Simulation summary

ZrAl2Ge2 (Cmcm) was studied in r2SCAN, where its bare conduction-electron plasma energy Ep equals 4.84 eV, its minimum principal-axis bare plasma energy ħω_p,min equals 3.32 eV, its lowest plasmon energy equals 17.24 eV, its percentage of solar radiation absorbed by an opaque slab equals 37 %, its light transmittance τv of a 10 nm layer equals 11 % and its width of the hyperbolic region equals 0.00 eV.
Within r2SCAN, LaZnGeF (P4/nmm) is found to have a bare conduction-electron plasma energy Ep of 1.74 eV, a minimum principal-axis bare plasma energy ħω_p,min of 0.45 eV, a lowest plasmon energy of 13.32 eV, a percentage of solar radiation absorbed by an opaque slab of 58 %, a light transmittance τv of a 10 nm layer of 23 % and a width of the hyperbolic region of 0.00 eV.
Cu2ScSe3 (C2/m) was studied in r2SCAN, where its bare conduction-electron plasma energy Ep equals 2.25 eV, its minimum principal-axis bare plasma energy ħω_p,min equals 1.56 eV, its lowest plasmon energy equals 17.48 eV, its percentage of solar radiation absorbed by an opaque slab equals 68 %, its light transmittance τv of a 10 nm layer equals 59 % and its width of the hyperbolic region equals 0.00 eV.
Within r2SCAN, Mg2AgGe (P4/mmm) is found to have a bare conduction-electron plasma energy Ep of 8.06 eV, a minimum principal-axis bare plasma energy ħω_p,min of 6.69 eV, a lowest plasmon energy of 13.44 eV, a −ε1/ε2 at 633 nm of 2.3, a percentage of solar radiation absorbed by an opaque slab of 17 % and a light transmittance τv of a 10 nm layer of 30 %.
Ca3Zn3Al8 (Immm) was studied in r2SCAN, where its bare conduction-electron plasma energy Ep equals 4.37 eV, its minimum principal-axis bare plasma energy ħω_p,min equals 3.64 eV, its lowest plasmon energy equals 13.29 eV, its −ε1/ε2 at 633 nm equals 0.09, its percentage of solar radiation absorbed by an opaque slab equals 34 % and its light transmittance τv of a 10 nm layer equals 14 %.
Ni3Rh (C2/m) was studied in r2SCAN, where its bare conduction-electron plasma energy Ep equals 6.12 eV, its minimum principal-axis bare plasma energy ħω_p,min equals 5.46 eV, its −ε1/ε2 at 633 nm equals 0.55, its percentage of solar radiation absorbed by an opaque slab equals 26 %, its light transmittance τv of a 10 nm layer equals 15 % and its width of the hyperbolic region equals 0.00 eV.
Y4Ni2InSn4 (C2/m) was studied in r2SCAN, where its bare conduction-electron plasma energy Ep equals 2.48 eV, its minimum principal-axis bare plasma energy ħω_p,min equals 1.94 eV, its lowest plasmon energy equals 13.80 eV, its percentage of solar radiation absorbed by an opaque slab equals 48 %, its light transmittance τv of a 10 nm layer equals 24 % and its width of the hyperbolic region equals 0.00 eV.
Within r2SCAN, Sr3MgPt3 (Cmcm) is found to have a bare conduction-electron plasma energy Ep of 3.23 eV, a minimum principal-axis bare plasma energy ħω_p,min of 2.84 eV, a −ε1/ε2 at 633 nm of 0.34, a percentage of solar radiation absorbed by an opaque slab of 47 %, a light transmittance τv of a 10 nm layer of 48 % and a width of the hyperbolic region of 0.00 eV.